Simulation summary

crystal  system  method  Al z-coordinate relative to the top atoms of the clean slab (positive towards vacuum) [Å]  off-site displacement of Al [Å]  shortest Al–Si distance [Å]  shortest Al–Ir distance [Å]  Al Bader charge [e]  maximum atomic displacement d_max in the host [Å]
one Al atom filling a single Ir vacancy 0.8 Å beneath the Si-terminated (011) facet of IrSi  indexed with b < a < c  rev-vdW-DF2  -0.82  0.33  2.49  2.65  1.86  0.43